Simulation summary

Crystal	Symmetry	Case	Functional	Remark	Result
Si-doped t-HfO$_{2}$ (P42/nmc) at 12.5% of cation sites, with dopants filling successive neighbouring cation planes perpendicular to the polar-phase b axis	-	stress-free, Hf28Si4O64 cell	HSE06 on r2SCAN+rVV10 geometries	not checked against measurements	calculated band gap (counting any defect levels) 6.00 eV
Ca$_{3}$Ti$_{2}$O$_{7}$ member of the Ruddlesden-Popper homologous series	-	(001) film at 0% biaxial strain, space group Cmc21	DD-PBE0 on r2SCAN+rVV10 geometries	not checked against measurements	calculated band gap 4.22 eV
rutile-structured TiO$_{2}$ with 2 aluminum substituted for titanium and 1 missing oxygen atom per 16 formula units	-	lowest arrangement found, (001) film at +2% biaxial strain, space group Cm	HSE06 on r2SCAN+rVV10 geometries	not checked against measurements; the rutile cell can't hold a distortion that may lower it	calculated band gap 3.54 eV
wurtzite AlN with Ca on 16.7% of the cation sites and Ti on 16.7% of the cation sites	-	(0001) film at 0% biaxial strain, one quasi-random Al32Ca8Ti8N48 cell	DFT (LDA)	the same calculation in HSE06 missed its lab check	calculated band gap (counting any defect levels) 1.33 eV
CaTiO$_{3}$ crystallized in a perovskite lattice	-	(001) film at 0% biaxial strain, space group Pnma	HSE06 on r2SCAN+rVV10 geometries	not checked against measurements	calculated band gap 3.97 eV
wurtzite-type GaN with lanthanum substituted on 16.7% of the cation sites	-	(0001) film at -1% biaxial strain, one quasi-random Ga40La8N48 cell, lowest unconstrained path found for polarization reversal in 48 formula units	HSE06 on r2SCAN+rVV10 geometries	-	calculated band gap (at the transition state) 2.45 eV
aluminum- and scandium-doped Pca2_1 HfO$_{2}$ with the two dopants on 3.12% and 3.12% of the cation sites respectively and 1.56% of the O sites vacant for charge compensation	-	stress-free, one quasi-random Hf30AlScO63 cell, uniform polarization reversal with oxygen crossing the cation planes, through Pbcm	HSE06 on r2SCAN+rVV10 geometries	-	calculated band gap (at the transition state) 4.98 eV
layered hexagonal GaN co-doped with 25 cat% Ca and 25 cat% Zr, held flat	-	stress-free, one quasi-random Ga24Ca12Zr12N48 cell	HSE06 on r2SCAN+rVV10 geometries	this method missed its lab check	calculated band gap (counting any defect levels) 2.15 eV
perovskite SrHfO3 with 2 Sc for Hf and 1 O vacancy in 8 formula units	-	lowest arrangement found, stress-free, space group Pm	DD-PBE0 on r2SCAN+rVV10 geometries	not checked against measurements	calculated band gap 5.09 eV
vacancy-compensated Ca-doped ZrO$_{2}$ (monoclinic, P21/c) with 3.12% Ca on cation sites and 1.56% vacancies on O sites	-	clamped to the polar phase's (001) plane at -2% biaxial strain, in its own lowest orientation, one quasi-random Zr31CaO63 cell	r2SCAN+rVV10	not checked against measurements	calculated band gap (counting any defect levels) 4.13 eV
perovskite SrTiO3 with 1 Sn for Ti in 8 formula units	-	stress-free, space group R3	r2SCAN+rVV10	not checked against measurements	calculated band gap 2.54 eV
180° (110) domain wall of tetragonal BaTiO$_{3}$	-	at -1% biaxial strain across the polar axis	HSE06 on r2SCAN+rVV10 geometries	not checked against measurements	calculated band gap (of a single domain, on the supercell's k-mesh) 3.40 eV; calculated band gap (with the walls, on the supercell's k-mesh) 3.38 eV; E$_{VBM}$ − E$_{VBM}$(single domain) 0.00 eV; E$_{c}$ − E$_{c}$(single domain) -0.01 eV
α-PbO2-type TiO2 with 1 Mg for Ti and 1 O vacancy in 8 formula units	-	lowest arrangement found, stress-free, space group P1	HSE06 on r2SCAN+rVV10 geometries	not checked against measurements; the α-PbO2-type cell's phonons weren't tested	calculated band gap 4.23 eV
Al-Nb co-doped m-HfO$_{2}$ (P21/c), 6.25 cat% Al and 6.25 cat% Nb	-	clamped to the polar phase's (001) plane at 0% biaxial strain, in its own lowest orientation, one quasi-random Hf28Al2Nb2O64 cell	DFT (r2SCAN)	not checked against measurements	calculated band gap (counting any defect levels) 3.58 eV
antiparallel bilayer of H-MoTe2 in AbA BaB stacking	-	sites lettered from the bottom, anions in capitals	rev-vdW-DF2 with spin-orbit coupling	not checked against measurements	calculated band gap 0.91 eV
rock-salt GaN with 6.25% Ge substitution and 2.08% compensating cation vacancies (both per cation site)	-	stress-free, one quasi-random Ga44Ge3N48 cell	HSE06 on r2SCAN+rVV10 geometries	this method missed its lab check	calculated band gap (counting any defect levels) 1.89 eV
polar orthorhombic HfO$_{2}$ (space group Pca2_1) with compensating V_O on 3.12% of O sites and Sr on 6.25% of cation sites, the dopants filling adjacent cation planes normal to the b axis in turn	-	stress-free, Hf30Sr2O62 cell	HSE06 on r2SCAN+rVV10 geometries	not checked against measurements	calculated band gap (counting any defect levels) 4.99 eV
wurtzite Al0.75Sc0.25N with Si on 6.25% of the cation sites and compensating vacancies on 2.08% of the cation sites	-	(0001) film at -2% biaxial strain, one quasi-random Al32Sc12Si3N48 cell	HSE06 on r2SCAN+rVV10 geometries	this method missed its lab check	calculated band gap (counting any defect levels) 3.94 eV
Hf$_{3}$O$_{10}$Sr$_{4}$	P2$_{1}$/c	-	HSE06 on r2SCAN+rVV10 geometries	the Ruddlesden-Popper cell can't hold tilts that may lower it	calculated band gap 5.83 eV
La-doped layered hexagonal Al$_{0.67}$Sc$_{0.33}$N (4.17% of cation sites, layers held flat)	-	stress-free, one quasi-random Al30Sc16La2N48 cell	r2SCAN+rVV10	the same calculation in HSE06 missed its lab check	calculated band gap (counting any defect levels) 1.64 eV
polar orthorhombic (Pca21) HfO$_{2}$ with Y on 12.5% of the cation sites and compensating vacancies on 3.12% of the O sites	-	stress-free, one quasi-random Hf28Y4O62 cell	hybrid DFT (HSE06)	not checked against measurements	calculated band gap (counting any defect levels) 5.45 eV
antipolar orthorhombic (Pbca) HfO2 with Zr on 50% of the cation sites, with the dopants filling adjacent cation planes in turn, normal to the polar phase's a axis	-	stress-free, Hf16Zr16O64 cell	r2SCAN+rVV10	-	calculated band gap (counting any defect levels) 4.50 eV
HfO$_{2}$ in the orthorhombic Pbcn structure with 12.5% B on the cation sublattice and 3.12% charge-compensating vacancies on the O sublattice	-	stress-free, one quasi-random Hf28B4O62 cell	r2SCAN+rVV10	not checked against measurements	calculated band gap (counting any defect levels) 4.87 eV
wurtzite ZnO with Cd on 25% of the cation sites	-	(0001) film at +2% biaxial strain, one quasi-random Zn36Cd12O48 cell	HSE06 on r2SCAN+rVV10 geometries	this method missed its lab check	calculated band gap (counting any defect levels) 2.03 eV
monoclinic HfO$_{2}$ of space group P21/c doped with Y (6.25% of cation sites) and Ti (3.12% of cation sites), compensated by vacancies on 1.56% of O sites	-	stress-free, one quasi-random Hf29Y2TiO63 cell	HSE06 on r2SCAN+rVV10 geometries	not checked against measurements	calculated band gap (counting any defect levels) 4.29 eV
polar orthorhombic (Pca21) HfO$_{2}$ with Gd on 6.25% of the cation sites and Ta on 6.25% of the cation sites	-	stress-free, one quasi-random Hf28Gd2Ta2O64 cell, uniform polarization reversal with the polar and spacer layers swapping roles	HSE06 on r2SCAN+rVV10 geometries	another path to the same state is lower; 4f levels left out	calculated band gap (at the transition state) 5.81 eV
orthorhombic Pca2₁ HfO$_{2}$	-	(111) film at -2% biaxial strain, uniform polarization reversal with oxygen crossing the cation planes, through Pbcm	HSE06 on r2SCAN+rVV10 geometries	-	calculated band gap (at the transition state) 5.98 eV
polar orthorhombic (Pca21) ZrO$_{2}$ with Sc on 6.25% of the cation sites and compensating vacancies on 1.56% of the O sites	-	(111) film at +3% biaxial strain, one quasi-random Zr30Sc2O63 cell	DFT (r2SCAN)	not checked against measurements; the polar phase is strongly distorted	calculated band gap (counting any defect levels) 4.03 eV
wurtzite-type AlN with scandium substituted on 50% of the cation sites	-	(0001) film at -2% biaxial strain, one quasi-random Al24Sc24N48 cell	DFT (r2SCAN)	the same calculation in HSE06 missed its lab check	calculated band gap (counting any defect levels) 3.60 eV
wurtzite-type GaN with boron substituted on 16.7% of the cation sites	-	(0001) film at +3% biaxial strain, one quasi-random Ga40B8N48 cell, uniform polarization reversal through the layered hexagonal structure	HSE06 on r2SCAN+rVV10 geometries	-	calculated band gap (at the transition state) 2.57 eV
t-phase Hf$_{0.5}$Zr$_{0.5}$O$_{2}$ (P42/nmc) with 3.12% Ca (cation-site basis) and 1.56% compensating O vacancies (O-site basis)	-	stress-free, one quasi-random Zr16Hf15CaO63 cell	hybrid DFT (HSE06)	not checked against measurements	calculated band gap (counting any defect levels) 5.67 eV
Si-doped tetragonal Hf$_{0.5}$Zr$_{0.5}$O$_{2}$ (P42/nmc) with 6.25% of the cation sites substituted	-	clamped to the polar phase's (111) plane at +1% biaxial strain, in its own lowest orientation, one quasi-random Hf15Zr15Si2O64 cell	HSE06 on r2SCAN+rVV10 geometries	not checked against measurements; the tetragonal cell is distorted, and is tetragonal only on average	calculated band gap (counting any defect levels) 5.85 eV